Calculated properties

Within r2SCAN meta-GGA, orthorhombic Al2CaO6Th [Pmc21, orthorhombic] is found to have a crystal density of 6.64 g/cm³, a decomposition energy (negative if stable) of 35 meV/atom and a cohesive energy of the solid of 6.78 eV atom⁻¹.
Within r2SCAN meta-GGA, orthorhombic BeCo2Mo2Si [Cmcm, orthorhombic] is found to have a crystal density of 8.27 g/cm³, a decomposition energy (negative if stable) of 13 meV/atom, a cohesive energy of the solid of 5.18 eV atom⁻¹ and a density of states at the Fermi level of 0.58 per eV per atom.
hexagonal Ba3Ca3CuSb2 [P-62m, hexagonal] was studied in r2SCAN meta-GGA, where its heat of formation equals -0.73 eV atom⁻¹.
hexagonal Pd2Sc [P6222, hexagonal] was studied in r2SCAN+rVV10, where its heat of formation equals -0.86 eV atom⁻¹.
Within r2SCAN+rVV10, a (010) slab of monoclinic AsPS3 [P21/c, monoclinic] (against: water) is found to have a VBM depth below vacuum (semi-local functional) of 5.92 eV and a χ (semilocal DFT) of 3.72 eV.
tetragonal As2InLa2SbSm [P4/nmm, tetragonal] was studied in r2SCAN meta-GGA, where its heat of formation equals -1.44 eV atom⁻¹.
Within r2SCAN+rVV10, orthorhombic GeI6Sn2 [Fddd, orthorhombic] is found to have a shear modulus of 7 GPa and a Young's modulus of 19 GPa.
rhombohedral B4Ni [R-3m, rhombohedral] was studied in r2SCAN meta-GGA, where its heat of formation equals -0.03 eV atom⁻¹.